Calculated properties

compound & theory & remark & energy of Ti in the substitutional position above its ground-state configuration there [eV] & energy of the Ti–vacancy complex on Rh sites above the most stable Ti configuration there [eV] \\
\hline
diffusion of Ti within the plane of the Σ3 (111)/[1$\bar{1}$0] symmetric tilt GB of FCC Rh & RPBE & the same calculation in r2SCAN missed its lab check & 0.00 & 1.39 \\